{"formula": "Bi2O2(SeO4)", "sg": "Ccce, #68", "case": "point defect Sn_Bi", "xc": "DFT-HSE06", "remark": "further charges may be stable", "transition level (+1/−1) above Ev [eV]": 2.14, "transition level (+1/−1) below Ec [eV]": 1.39}
{"formula": "Cu3GaAl2Se6", "sg": "C2, #5", "case": "point defect F_Se, site 4c at 0.25 0.38 0.0", "xc": "DFT-HSE06", "remark": "further charges may be stable", "transition level (+1/−1) above Ev [eV]": 1.12, "transition level (+1/−1) below Ec [eV]": 0.80}
{"formula": "Ni2.25Fe0.75P", "sg": "I-4, #82", "case": "configurationally random alloy", "xc": "DFT-r2SCAN", "volume [Å3/atom]": 10.9}
{"formula": "Na2Se3", "sg": "Pnma, #62", "case": "point defect Br_Se, site 4c at 0.02 0.25 0.65, in the growth that favours it most", "xc": "r2SCAN with HSE06 band edges", "remark": "further charges may be stable", "defect formation enthalpy with the Fermi energy at midgap [eV]": 0.90}
{"formula": "chalcopyrite ZnGeAs2", "case": "point defect H_i, in the growth that favours it most", "xc": "r2SCAN with HSE06 band edges", "defect formation enthalpy with the Fermi energy at midgap [eV]": 1.78}
{"formula": "Ba2MgUO6", "sg": "Fm-3m", "case": "(100) surface, ending in Ba2O2 over MgUO4 and, on the other side, ending in MgUO4 over Ba2O2", "xc": "DFT-r2SCAN", "mean surface excess energy per unit area [J/m²]": 1.07, "E − E_VBM of occupied surface states [eV]": 1.08, "empty surface state depth below EC [eV]": 0.25, "mean tensile surface stress τ (in-plane average) [N/m]": 2.3}
{"formula": "NaCr3O8", "sg": "C2/m", "case": "(112) surface, ending in O over O, from the bulk band edges", "xc": "r2SCAN+U", "ionization potential (IP) [eV]": 7.51}
{"formula": "β-V2O5", "case": "point defect Li_i, in equilibrium with the phases into which the crystal would decompose", "xc": "r2SCAN+rVV10 with HSE06 band edges", "remark": "further charges may be stable", "defect formation enthalpy with the Fermi energy at midgap [eV]": -0.61}